Computed values

Within GGA-PBEsol, the (100) surface of Ta3Mo5 in I4mm (6.7 Å film) is found to have a theoretical VBM–CBM gap of 0.00 eV.
Ge on the Al site (next to 6 Rh and 2 Ru) in orthorhombic RuRh5Al6 in No. 71 (1 in every 12 substituted) was studied in rev-vdW-DF2 (remark: doubtful), where its DOS within ~0.4 eV of EF equals 0.265 states/eV per atom.
The (101) surface plane of tetragonal Nb8Ru in No. 139 (9.2 Å thick film) was studied in WC, where its vacuum work function equals 3.26 eV.
Within HISS, YbNiAl in P31m is found to have a DOS within ~0.4 eV of EF of 0.461 states/eV per atom.
Within GGA-PBEsol, Ta4TiRu7 in P3m1 is found to have an average volume per atom of 15.4 Å3/atom.
N on the B site in Mn2AlB2 MAB phase (1 in every 10 substituted) was studied in r²SCAN, where its DOS within ~0.4 eV of EF equals 0.483 states/eV per atom, its spin polarization near EF equals -44.38 %, its total spin moment ms of the cell equals 26.81 Bohr magnetons and its maximum site-projected spin moment equals 2.953 Bohr magnetons.
orthorhombic Ca2Ag4SnGe3 in No. 38 was studied in PET-OMat-S (machine-learned potential), where its isotropic aggregate VS equals 1.821 km s⁻¹ and its θD from the mean sound velocity equals 216.9 K.
monoclinic SrGeSe3 in No. 12 was studied in HSE, where its electron effective mass m* equals 0.24 m_e.
A neutral Tl monovacancy in rhombohedral TlTaF6 in No. 148 (32 atoms/cell) was studied in AM05 (remark: doubtful), where its total spin moment ms of the cell equals 0.007 Bohr magnetons and its maximum site-projected spin moment equals 0.001 Bohr magnetons.
The neutral B interstitial in tetragonal Rh8Al in No. 139 (Rh-rich limit, 27-atom supercell) was studied in GGA-PBEsol, where its E_f equals 0.01 eV.
Zn on the In site in cubic RhPdCuIn in No. 216 (x_Zn = 25%) was studied in HSE (remark: doubtful), where its DOS within ~0.4 eV of EF equals 0.287 states/eV per atom.
orthorhombic Ba2SrY3Ag3In3 in No. 44 was studied in r²SCAN (remark: doubtful: it includes the strain energy of another functional's geometry), where its heat of formation equals -0.31 eV atom⁻¹.
Within GGA-PBEsol, the (110) surface plane of tetragonal Ti4CuZn in No. 123 (8.2 Å thick film) is found to have an E_surf of 2.14 J m⁻².
A neutral Te-on-Pb antisite (site 5 of 6) in monoclinic Pb6Cd2SeTe7 in No. 6 (32-atom cell, μi = μi(pure element)) was studied in r²SCAN, where its E_f equals 1.65 eV.
Within HSE, tetragonal Ti8Sn in No. 139 is found to have a DOS within ~0.4 eV of EF of 0.781 states/eV per atom.
hexagonal HfCuZn in No. 189 was studied in GGA-PBEsol, where its lowest optical phonon frequency at Γ (imaginary shown as negative) equals 95.47 cm⁻¹.